Compound	Theory	Remark	Energy at the translocation transition state relative to the isolated gas species and membrane [eV]	Permeation barrier height E(TS) − E(physisorbed) [eV]
one N2 molecule on free-standing pristine graphene	HSE06-D3(BJ) on r2SCAN+rVV10 geometries	r2SCAN+rVV10 missed its lab check on the few such cases measured; bonds of the sheet break open; the gas bonds to the opening on its way, and may stay there; partly strain, at r2SCAN+rVV10's lattice constant	7.89	8.01